DFT results

We ran hybrid DFT (HSE06) on the C_P defect in Ba1 P2 V2 (I4/mmm) (1 out of 10) (remark: doubtful: it includes the strain energy of another functional's geometry) and found that its substitutional energy is 1.83 eV.

We ran DFT (LDA) on the Au_Cu defect in Ag1 Cu4 Ti1 (F-43m) (1 out of 16) (remark: doubtful: it includes the strain energy of another functional's geometry) and found that its substitutional energy is 0.04 eV.

When the Ir_Sc defect in 2H-ScCuO2 (1 out of 8) is calculated with MS-PBEl (remark: doubtful: it includes the strain energy of another functional's geometry), the substitutional energy is 8.63 eV.

When the Re_Mo defect (site 6 of 7) in Mo13 Nb3 (Amm2) (1 out of 26) is calculated with hybrid DFT (HSE06), the substitutional energy is -0.27 eV.

When the Nb_Hf defect (site 1 of 2) in ordered Hf0.75Zr0.25C (P4/mmm) (1 out of 12) is calculated with hybrid DFT (HSE06), the substitutional energy is 0.46 eV.

We ran hybrid DFT (HSE06) on the I_Te defect in K1 Te2 Y1 (R-3m) (1 out of 14) and found that its substitutional energy is 0.89 eV.

When the Se_Te defect (next to 3 Cu and 1 Sn) in Cu2 Sn1 Te3 (Cm) (1 out of 15) is calculated with DFT (PBEsol), the substitutional energy is -0.25 eV.

We ran hybrid DFT (HSE06) on the Nb_S defect (site 1 of 2) in Bi2 O12 S3 (C2/c) (1 out of 6) (remark: doubtful: it includes the strain energy of another functional's geometry) and found that its substitutional energy is -1.56 eV.

We ran DFT (PBEsol) on the Al_Mg defect (site 1 of 3) in Cd1 Mg3 S6 Zn2 (Cm) (1 out of 9) and found that its substitutional energy is 2.03 eV.

We ran SCAN on the As_N defect (next to 1 Ge and 3 Si) in Ge2 N8 Si3 Sn1 (R-3m) (1 out of 16) (remark: doubtful: it includes the strain energy of another functional's geometry) and found that its substitutional energy is 4.48 eV.

We ran GAM on the Pb_Cd defect in zinc-blende cadmium selenide (1 out of 16) (remark: doubtful: it includes the strain energy of another functional's geometry) and found that its substitutional energy is 0.54 eV.

When the Sn_Pb defect in K2 O3 Pb2 (I213) (1 out of 8) is calculated with SCAN (remark: doubtful: it includes the strain energy of another functional's geometry), the substitutional energy is -0.67 eV.